Within PW91, Te2SiO6 [P2_1/c, #14] (remark: doubtful: it includes the strain energy of another functional's geometry) is found to have an energy of formation of -1.55 eV/atom.
Within PBE+D3(BJ), BiSeI [Pnma, #62] (on the lattice of BiSI) (remark: doubtful) is found to have a hole mass (harmonic mean over directions) of 0.493 m_e.
Within HSE06 hybrid DFT, a nanosheet of GeSSe is found to have an ionization energy of 6.31 eV.
tetragonal WO3 [P4/nmm, #129] was studied in DFT (PBE), where its energy relative to the Pbcm structure equals 5.20 meV/atom.